Simulation summary

Formula  Symmetry  Case  Theory  Result
SrNi2Si  Pmmn  (010) surface, ending in Ni over SrSi  r²SCAN  displacement of surface nickel atoms away from the middle of the slab -0.18 angstrom
ZrIr3B4  P63/m  (0001) surface, ending in half a plane of B over ZrIr3B3  r²SCAN  displacement of surface boron atoms away from the middle of the slab -0.45 angstrom
1T-VSe₂(0001)  -  Se termination above V  r2SCAN+rVV10  displacement of surface selenium atoms away from the middle of the slab 0.01 angstrom
ordered Mg₀.₂₅Hg₀.₇₅Se(100)  P4̄3m  a half-occupied layer of Hg termination above 2 Se  r2SCAN+rVV10  displacement of surface mercury atoms away from the middle of the slab -1.33 angstrom
Ca(110)  Im3̄m  Ca termination above Ca  r²SCAN  displacement of surface calcium atoms away from the middle of the slab -0.14 angstrom
Ta₆S(100)  C2/c  Ta termination above Ta and TaS  r²SCAN  displacement of surface tantalum atoms away from the middle of the slab -0.29 angstrom
Ca₂Fe₂Si₂C(201̄)  C2/m  Si termination above Fe  r²SCAN  displacement of surface silicon atoms away from the middle of the slab 0.05 angstrom
Ca3Pd7Si4  C2/m  (112) surface, ending in PdSi2 over Pd  r²SCAN  displacement of surface palladium atoms away from the middle of the slab -0.35 angstrom
Heusler Pd2MnAl  Fm-3m  (110) surface, ending in Pd2MnAl over Pd2MnAl  r²SCAN  displacement of surface manganese atoms away from the middle of the slab 0.11 angstrom; displacement of surface palladium atoms away from the middle of the slab -0.12 angstrom; displacement of surface aluminum atoms away from the middle of the slab -0.05 angstrom
scheelite-type AgTcO₄(213)  -  O termination above O, AgO₂ and Tc  r²SCAN  displacement of surface oxygen atoms away from the middle of the slab 0.22 angstrom
L10 CoNi  P4/mmm  (101) surface, ending in CoNi over CoNi  r²SCAN  displacement of surface cobalt atoms away from the middle of the slab -0.06 angstrom; displacement of surface nickel atoms away from the middle of the slab -0.03 angstrom
PrCuGe₂(131)  Cmcm  Cu termination above Ge  r²SCAN  displacement of surface copper atoms away from the middle of the slab -0.39 angstrom